Calculated properties

compound; space group; system; functional; remark; result
In; I4/mmm; -; r²SCAN (VASP); not checked against measurements; "total Fermi surface area, summed over both spins 41.1 Å⁻²; average Fermi velocity 17.2 ×10⁵ m/s; electronic density of states at the Fermi energy, N(E_F) 0.400 states/(eV atom)"
an O vacancy near the interface of Hf0.5Zr0.5O2/SiO2 on Si(001); -; 0.9 Å into the amorphous Hf0.5Zr0.5O2 from interface 3, the second interface of SiO2 with Hf0.5Zr0.5O2, at a site bonded to 1 Si + 2 Zr; HSE; "one site in one model; one charge is only metastable; the glass itself may hold the carrier; includes a wider rearrangement of the stack; not converged with the cell's size; a lower structure may be missing; this method missed its lab check"; "ε(+2/+1) − E_VBM, Si 1.70 eV; distance of the (+2/+1) trap level below E_C of Si -0.58 eV; Fermi level above the amorphous Hf₀.₅Zr₀.₅O₂ VBM at which charge states +2 and +1 have equal formation energy 4.98 eV; trap depth below the conduction band of amorphous Hf₀.₅Zr₀.₅O₂, +2/+1 transition 0.33 eV; Fermi level above the amorphous SiO₂ VBM at which charge states +2 and +1 have equal formation energy 5.56 eV; trap depth below the conduction band of amorphous SiO₂, +2/+1 transition 1.91 eV"